Formula; Space group; Functional; E_form [eV per atom]
Sr2Ag2Zn15; R-3m; r2SCAN; -0.19
rhombohedral Rb₂Ag₂HgCl₆; R-3m, no. 166; r²SCAN+rVV10; -1.23
monoclinic Y₂Zr₃Ni₂; C2/m, no. 12; r2SCAN; -0.20
monoclinic Zr₄CuSi₄; C2/m, no. 12; r2SCAN; -0.89
tetragonal Sc₂InSn; P4/mmm, no. 123; r2SCAN; -0.58
orthorhombic BaAu₂Ga; Pmmn, no. 59; r2SCAN; -0.61
monoclinic Sr₂GdOsO₆; C2/m, no. 12; r2SCAN; -2.70
orthorhombic YAuGeS₃; Cmcm, no. 63; r2SCAN; -1.03
Ca3Ni2Zn3; Pnma; r2SCAN; -0.24
tetragonal La₂CoPtC; P4/mmm, no. 123; r2SCAN; -0.57
cubic Ca₆Sn₂O; Fm-3m, no. 225; r2SCAN; -1.23
tetragonal Nb₂VW; P4/mmm, no. 123; r2SCAN; -0.01
monoclinic La₂Co₂Ge₂N; C2/m, no. 12; r2SCAN; -0.76
monoclinic La₃Ru₂Cu₄; C2/m, no. 12; r2SCAN; -0.12
MnNi14Zn; Amm2; r2SCAN; -0.04
ScSbO3; C2/c; r2SCAN; -2.56